First-principles data

Ru3Co3Ni2Al4 in P2/m, (100) surface, 6.1 Å film | DFT-PBEsol | surface energy γ 2.38 J m-2
Tl2Pd3Se4 in Fmmm | DFT-r2SCAN | V/N 24.7 Å^3/atom
In4PAs3 in Pmn2_1 | DFT-HSE06 | V/N 27.8 Å^3/atom
Cs2TeCl4I2 in I4/mmm | DFT-PBEsol | stiffness matrix element C13 9.04 GPa | stiffness matrix element C33 12.21 GPa | stiffness matrix element C44 5.77 GPa | Poisson's ratio (Hill) 0.303 | isotropic aggregate V_P 2.088 km s⁻¹ | polycrystalline shear wave velocity 1.110 km s⁻¹
Sn4SSe7 in Cm, sheet, 2 layers | DFT-PBEsol | harmonic mean of the directional hole effective masses 0.328 mₑ
Ca2In4O7N in P1, two solute atoms far from each other | PBE0 | theoretical energy gap between occupied and unoccupied states 2.376 eV | total spin magnetic moment of the cell 2 Bohr magnetons | largest local spin magnetic moment μ_spin 0.703 Bohr magnetons
Sc3IrRh2Sn3 in P-62m | DFT-r2SCAN | DOS within ~0.2 eV of E_F 0.617 states/eV per atom
BaCaAg2As2 in P-3m1, substitutional Zn on the Ag site, site fraction 1/8 | DFT-r2SCAN | ΔE_sub 0.48 eV